Calculated properties

Crystal & Space group & System & Functional & Remark & Result \\
\hline
C11H17NSe3 & P1, No. 1 & - & TASK & - & theoretical band gap 3.18 eV \\
Ca2CdMgP4Sr2 & Cm, No. 8 & uniaxial [100] strain of +2%, laterally clamped & MACE-MPA-0+D3(BJ) (machine-learned potential) & - & energy relative to the unstrained cell 2.693 meV/atom; uniaxial stress, positive in tension 1.779 GPa \\
Li2PtY3 & P-3m1, No. 164 & - & WC & - & theoretical band gap 0.00 eV \\
Be6Cd2S5Te3 & P3m1, No. 156 & - & DFT (r2SCAN) & - & density 4.256 g/cm³; mean distance to the nearest neighbour 2.260 Å; lattice constant a 3.801 Å; lattice constant c 25.63 Å; mean distance from the Be site to its 4 nearest neighbours 2.299 Å \\
CuNi2Se6 & C2/m, No. 12 & - & DFT-PBEsol & - & volume 17.4 Å³/atom \\
NbPt12Sb2Zr & I4/mmm, No. 139 & - & DFT-PBEsol & - & theoretical band gap 0.00 eV \\
RhNi3Pd2 & P4/mmm & - & MACE-MPA-0 (machine-learned potential) & - & bulk modulus 187 GPa \\
Sc2Se3Sn3Te3 & C2/m, No. 12 & - & DFT (r2SCAN) & - & formation energy -0.81 eV/atom \\
Al2BaMn2 & I4/mmm, No. 139 & - & optB86b-vdW & - & magnetic moment 0.00 μB/atom \\
GeO4Sr2 & P21/c, No. 14 & - & B1WC & - & theoretical smallest direct gap 5.208 eV \\
Cd2HgS2Se & P3m1, No. 156 & - & DFT (LDA) & without LO-TO splitting & highest zone-center phonon 289 cm-1 \\
H2InCl5 & P1 & on the lattice of H2GaCl5 & RS-DDH & - & theoretical smallest direct gap 6.853 eV \\
Al4Cu3RhTa4 & Amm2, No. 38 & under 10 GPa pressure & DFT (r2SCAN) & - & density of states within about 0.4 eV of the Fermi level 0.567 states/eV per atom \\
BeCd5Te6 & P3m1 & +2.4% biaxial strain in the (11-20) plane, other dimensions held & DFT (r2SCAN) & - & electron effective mass 0.10 m_e \\
Sc2Se3 & R-3 & - & DFT (r2SCAN) & - & hole mass (harmonic mean over directions) 0.352 m_e \\
In6N4PAs & P3m1 & - & DFT (r2SCAN) & - & shear modulus (Hill average) 37.52 GPa; Young's modulus (Hill average) 99.79 GPa; elastic constant C11 148.3 GPa; elastic constant C12 72.65 GPa; elastic constant C13 66.84 GPa; elastic constant C33 171.8 GPa \\
Ba3Cr2O8 & R-3m & +0.75% biaxial strain in the (10-10) plane & DFT-PBEsol & - & magnetic moment 0.15 μB/atom \\
Fr2PdF6 & Fm-3m & - & DFT-PBEsol & - & bulk modulus 17 GPa \\
BaSe3Y2 & P-3m1, No. 164 & P-3m1 ordered phase & TM & - & theoretical band gap 0.00 eV \\
ClCsGeO6 & P312, No. 149 & +1.6% [11-20] uniaxial strain & r2SCAN+D3(BJ) & - & theoretical smallest direct gap 2.849 eV \\
Ag3Co2Ni & P3m1, No. 156 & (0001) biaxial strain, ε = -1% & DFT-PBEsol & - & magnetic moment 0.67 μB/atom \\
Al5As5GaSb & Pmm2, No. 25 & shear strain of +1.5% between the [100] and [010] directions & DFT-PBEsol & - & electron effective mass 0.19 m_e \\
As3GaIn4Sb2 & Imm2, No. 44 & - & OFR2 & - & density of states within about 0.2 eV of the Fermi level 0.551 states/eV per atom \\
HfLiRh4Zn2 & P4/mmm, No. 123 & - & PET-MAD-S 1.6 (machine-learned potential) & - & elastic constant C44 93.42 GPa; Poisson's ratio (Hill average) 0.284; longitudinal speed of sound in a polycrystal 5.102 km/s; transverse speed of sound in a polycrystal 2.801 km/s; elastic Debye temperature 385.5 K \\